First-principles data

Crystal; Symmetry; Method; Result
MnInF3; Ama2, orthorhombic; r2SCAN+U; calculated band-gap energy 2.5 eV
PbFeP2O7; P21/c, monoclinic; r2SCAN+U; hole effective mass along [100] 46 m0
Na5U2Cl12; P-1, triclinic; r2SCAN+U; calculated Eg (with SOC) 0.00 eV
DyIBr2; C2/m, monoclinic; r2SCAN+rVV10; formation enthalpy -2.0 eV atom⁻¹